Crystal, Case, Method, Remark, Result
a-GaZnO (Ga:Zn = 1:5), "Zn atom (bonded to 4 O; 3.27 Å from the defect) at interstitial H (charge -1; as H on metal; nearest metals Zn at 1.7 Å, Zn at 1.8 Å, Zn at 2.8 Å, Zn at 3.3 Å and Zn at 3.4 Å)", HSE06 on r2SCAN geometries, such values missed their lab check; a learned potential made the glass; usually not the lowest form at this charge, ⁶⁷Zn quadrupole coupling constant (C_Q) 19.9 MHz
amorphous Ga-Zn oxide (Ga:Zn = 1:2), "Zn atom (bonded to 4 O; 2.81 Å from the defect) at interstitial H (charge +1; as a hydroxyl; nearest metals Zn at 2.5 Å, Zn at 2.5 Å, Zn at 2.5 Å, Zn at 2.8 Å and Zn at 2.8 Å)", DFT-r2SCAN, such values missed their lab check; a learned potential made the glass, ⁶⁷Zn quadrupole coupling constant (C_Q) -20.9 MHz; electric-field-gradient (EFG) asymmetry η 0.75
amorphous In-Zn oxide (In:Zn = 1:1), "Zn atom (bonded to 4 O; 3.89 Å from the defect) at an O vacancy (charge +2; the missing O was bonded to 2 In and 2 Zn; nearest metals Zn at 2.1 Å, Zn at 2.2 Å, In at 2.3 Å, In at 2.8 Å and In at 3.3 Å)", HSE06 on r2SCAN geometries, such values missed their lab check; a learned potential made the glass, ⁶⁷Zn quadrupole coupling constant (C_Q) 27.4 MHz
a-InGaZnO (In:Ga:Zn = 5:1:6), "Zn atom (bonded to 5 O; 2.61 Å from the defect) at interstitial H (charge +1; as a hydroxyl; nearest metals Zn at 2.4 Å, Ga at 2.6 Å, Zn at 2.6 Å, Zn at 2.7 Å and In at 2.8 Å)", DFT-r2SCAN, "such values missed their lab check; a learned potential made the glass; the sign means little, as η is near 1", ⁶⁷Zn quadrupole coupling constant (C_Q) -17.7 MHz; electric-field-gradient (EFG) asymmetry η 0.90
a-InZnO (In:Zn = 1:5), "Zn atom (bonded to 4 O; 3.98 Å from the defect) at an O vacancy with one H 3.5 Å away (charge -1; as H on metal; the missing O was bonded to 1 In and 3 Zn; the metals nearest to the vacant site are In at 1.6 Å, Zn at 1.9 Å, Zn at 2.6 Å, Zn at 2.6 Å and Zn at 3.0 Å)", HSE06 on r2SCAN geometries, "such values missed their lab check; a learned potential made the glass; metals trap two of the electrons, and in HSE06 such forms are almost never as stable as charge +1; includes a lasting rearrangement of the glass", ⁶⁷Zn quadrupole coupling constant (C_Q) 45.6 MHz
a-InZnO (In:Zn = 1:2), "Zn atom (bonded to 4 O; 3.11 Å from the defect) at interstitial H (charge -1; as H on metal; nearest metals Zn at 1.6 Å, In at 2.2 Å, Zn at 2.4 Å, In at 3.1 Å and Zn at 3.1 Å)", DFT-r2SCAN, such values missed their lab check; a learned potential made the glass; usually not the lowest form at this charge, ⁶⁷Zn quadrupole coupling constant (C_Q) 25.2 MHz; electric-field-gradient (EFG) asymmetry η 0.38
a-InGaZnO (In:Ga:Zn = 1:3:6), "Zn atom (bonded to 4 O; 3.33 Å from the defect) at interstitial H (charge +1; as a hydroxyl; nearest metals Zn at 2.5 Å, Ga at 2.7 Å, In at 2.8 Å, Zn at 3.0 Å and Zn at 3.1 Å)", DFT-r2SCAN, such values missed their lab check; a learned potential made the glass, ⁶⁷Zn quadrupole coupling constant (C_Q) 25.9 MHz; electric-field-gradient (EFG) asymmetry η 0.30
a-GaZnO (Ga:Zn = 1:1), "Zn atom (bonded to 4 O at 1.93 to 2.05 Å), undefected host, quenched structure no. 6", HSE06 on r2SCAN geometries, such values missed their lab check; a learned potential made the glass, ⁶⁷Zn quadrupole coupling constant (C_Q) 19.2 MHz
amorphous In-Ga-Zn oxide (In:Ga:Zn = 2:1:3), "Zn atom (bonded to 4 O; 2.68 Å from the defect) at interstitial H (charge -1; as a hydroxyl; nearest metals Zn at 2.4 Å, Ga at 2.4 Å, Zn at 2.4 Å, Zn at 2.7 Å and Ga at 3.1 Å)", DFT-r2SCAN, "such values missed their lab check; a learned potential made the glass; it may ionize in a larger cell; metals trap two of the electrons, and in HSE06 such forms are almost never as stable as charge +1", ⁶⁷Zn quadrupole coupling constant (C_Q) -12.9 MHz; electric-field-gradient (EFG) asymmetry η 0.43